Simulation summary

According to GW (G0W0@PBE), orthorhombic ordered PbZr₀.₅Ti₀.₅O₃ (Amm2) has a calculated band gap of 2.82 eV.

According to GW (G0W0@PBE), rhombohedral ordered LiTa₀.₅Nb₀.₅O₃ (R3) (at 8 gigapascals) has a calculated band gap of 5.23 eV.

According to GW (G0W0@PBE), trigonal HfSSe (P3m1) (-1% [112̄0] uniaxial strain) has a calculated band gap of 1.15 eV.

At the DFT-PBEsol level, monoclinic Pt₃Zn₃Ge₂ (Pm) (under biaxial strain of -0.8% in the (001) plane) shows a calculated band gap of 0.00 eV.

According to HSE06@PBE, InAlAsP (Pmn21) (on the lattice of InGaAsP) has a calculated band gap of 2.04 eV.

According to revTPSS, hexagonal HfRhGe (P6̄2m) has a calculated band gap of 0.00 eV.

Experimentally, WTe2 (1T') has a band gap of 0.06 eV (monolayer, film, epitaxial, approximate, spin-orbit gap, STS and ARPES). At the B3PW91 level, 2H-WTe₂ shows a calculated band gap of 1.72 eV.

At the BLYP level, rhombohedral HfTa₄C₂N₃ (R3m) (at 8 gigapascals) shows a calculated band gap of 0.00 eV.

At the DFT-PBE level, orthorhombic ordered TaAs₀.₅P₀.₅ (Imm2) (+4.5% [010] uniaxial strain) shows a calculated band gap of 0.00 eV.

As measured, CaF2 (Fm-3m) has a band gap of 11.8 eV. According to HSE06@PBE, fluorite CaF₂ has a calculated band gap of 9.21 eV.

At the HSE06@PBE level, monoclinic TaSbO₅ (Pm) (under biaxial strain of +1.6% in the (100) plane) shows a calculated band gap of 3.04 eV.

At the DFT-HSE06 level, a 2D sheet of PdSeO₃ (in-plane strain: +3%, biaxial) shows a calculated band gap of 3.12 eV.

According to HSE06@PBE, orthorhombic GaNbO₄ (Pmc2₁) ([100], [010] shear strain component = +2.25%) has a calculated band gap of 4.32 eV.

At the DFT-PBE level, orthorhombic Pb₂SnTiO₆ (Pmm2) shows a calculated band gap of 1.91 eV.

According to LAK, orthorhombic ordered In₀.₅Ga₀.₅P₀.₇₅Sb₀.₂₅ (Amm2) (under biaxial strain of +3% in the (010) plane) has a calculated band gap of 0.19 eV.

According to rVV10, orthorhombic ordered W₀.₅Mo₀.₅O₃ (Amm2) has a calculated band gap of 0.16 eV.